Simulation summary

[DFT (r2SCAN)] WTe2, S-on-Te substitution in a sheet, 1-in-24 replacement: a = 3.543 Å, thickness t measured between outermost atomic centres = 3.787 Å, doped-site bond distance d_avg, averaged over the 3 nearest neighbours = 2.410 Å, areal strain based on area per atom = -0.999 %
[r²SCAN+rVV10] tetragonal Zr2CrZn(110) surface (space group P4/mmm, #123), 4.6 Å thick layer: calculated energy band gap = 0.0 eV
[DFT (PBEsol)] monoclinic Hf2TaNb3W2Si4 (space group Pm, #6): ΔE_f = -0.5 eV per atom
[DFT (r2SCAN)] A15 Nb3Si (space group Pm-3n, #223): average DOS within approximately ±0.4 eV of the Fermi level = 1.047 states/eV per atom
[DFT (PBEsol)] cubic Cr4AgZnTe8 (space group F-43m, #216): calculated energy band gap = 0.0 eV
[HISS+SOC] BaLaAgS3 (space group P21/m), (010) surface, 4.2 Å film: calculated E_g (direct) = 3.494 eV
[DFT (PBEsol)] monoclinic Ba8AuIn2 (space group C2/m, #12): B_0 = 17 GPa
[DFT (LDA)] wolframite-type ScNbO4 (space group P2/c), (110) surface, 7.3 Å film: IP = 7.2 eV